Computed values

With PET-OMat-S (machine-learned potential), we obtain for WMo2Pt in P4/mmm a volume per atom of 15.7 Å³ per atom.
With PET-OMAD-S (machine-learned potential), we obtain for zinc-blende CdTe in F-43m a modulus of rigidity (Hill average) of 13.66 GPa, a polycrystalline Young's modulus (Hill) of 36.88 GPa, an elastic constant C11 of 51.67 GPa, an elastic constant C12 of 35.43 GPa, an elastic constant C44 of 19.36 GPa and a polycrystalline Poisson's ratio ν (Hill average) of 0.349. In experiments on it, the shear modulus is 14.2 GPa, the Young's modulus is 37 GPa (zincblende), the C11 is 56.2 GPa (zinc blende, 77 K), the C12 is 36.5 GPa (cubic, single crystal, 300 K, ultrasonic or resonance frequency), the C44 is 20.61 GPa (zinc blende, 77 K) and the Poisson's ratio is 0.41 (zincblende).
Calculations on NiCuAl2 in P4/mmm with r²SCAN yield an enthalpy of formation of -0.47 eV/atom.
With LDA, we obtain for BaRh2 in Fd-3m (remark: doubtful) a magnetization M of 0.00 Bohr magnetons per atom.
With r²SCAN, we obtain for AgCu2Al in P-3m1 a calculated Eg of 0.00 eV.
Calculations on AlB2N3 in I-4m2 (biaxially strained by +1.6% in the (001) plane, cell otherwise fixed) with PBE+D3(BJ) yield a calculated minimum direct band gap of 3.505 eV.
With PBEsol, we obtain for SiRuGe in P4/nmm a crystal density of 7.448 g/cm³, a mean nearest-neighbour (NN) spacing of 2.414 Å, a lattice parameter a of 4.095 Å, a unit cell dimension c of 5.366 Å and an avg. NN distance at the Si site (9 neighbors) of 2.652 Å.
With PBEsol, we obtain for InGaN2 in P3m1 a ΘD (elastic) of 460.6 K.